Calculations on the gas-phase reaction SbCl2(SMe) → SbCl2 + SMe with CCSD(T)//PBE0-D3(BJ) (remark: not checked against measurements) yield an enthalpy of bond dissociation at 298 K of 244.0 kJ mol⁻¹.

Calculations on the gas-phase reaction SiMe3(OH) → SiMe2(OH) + Me with ωB97M(2)//PBE0-D3(BJ) yield an enthalpy of bond dissociation at 298 K of 396.6 kJ mol⁻¹.

Calculations on the gas-phase reaction SiCl2(NH3) → SiCl2 + NH3 with CCSD(T)//PBE0-D3(BJ) (remark: not checked against measurements) yield an enthalpy of bond dissociation at 298 K of 83.1 kJ mol⁻¹.

Calculations on the gas-phase reaction SnH2(NH3) → SnH2 + NH3 with CCSD(T)//PBE0-D3(BJ) (remark: not checked against measurements) yield an enthalpy of bond dissociation at 298 K of 78.5 kJ mol⁻¹.

With PBE0-D3(BJ), we obtain for the gas-phase reaction BF3(SMe2) → BF3 + Me2S (remark: this method missed its lab check) an enthalpy of bond dissociation at 298 K of 46.3 kJ mol⁻¹ and an entropy of reaction at 298 K and 1 bar of 150 J/(mol K).

Calculations on the gas-phase reaction TaCl4(OMe) → TaCl3(OMe) + Cl with PBE0-D3(BJ) yield an enthalpy of bond dissociation at 298 K of 378.7 kJ mol⁻¹ and an entropy of reaction at 298 K and 1 bar of 148 J/(mol K).

With r2SCAN-D4//PBE0-D3(BJ), we obtain for the gas-phase reaction ReO3(OH) → ReO3 + OH (remark: not checked against measurements) an enthalpy of bond dissociation at 298 K of 451.0 kJ mol⁻¹.

With PBE0-D3(BJ), we obtain for the gas-phase reaction P(vinyl)3 → P(vinyl)2 + vinyl (remark: not checked against measurements) an enthalpy of bond dissociation at 298 K of 297.0 kJ mol⁻¹ and an entropy of reaction at 298 K and 1 bar of 179 J/(mol K).

With CCSD(T)//PBE0-D3(BJ), we obtain for the gas-phase reaction RhCp(C4H6) → RhCp + butadiene (C4H6: butadiene) (remark: not checked against measurements) an enthalpy of bond dissociation at 298 K of 351.7 kJ mol⁻¹.

With ωB97M(2)//PBE0-D3(BJ), we obtain for the gas-phase reaction Si(OMe)3(Me-amd) → Si(OMe)3 + Me-amd (Me-amd: N,N'-dimethylacetamidinato) (remark: not checked against measurements) an enthalpy of bond dissociation at 298 K of 437.3 kJ mol⁻¹.

Calculations on the gas-phase reaction AlH2F → AlHF + H with r2SCAN-D4//PBE0-D3(BJ) (remark: not checked against measurements) yield an enthalpy of bond dissociation at 298 K of 336.4 kJ mol⁻¹.

With PBE0-D3(BJ), we obtain for the gas-phase reaction Ir(MeCp)(cod) → Ir(MeCp) + cod (cod: 1,5-cyclooctadiene) (remark: not checked against measurements) an enthalpy of bond dissociation at 298 K of 502.6 kJ mol⁻¹ and an entropy of reaction at 298 K and 1 bar of 231 J/(mol K).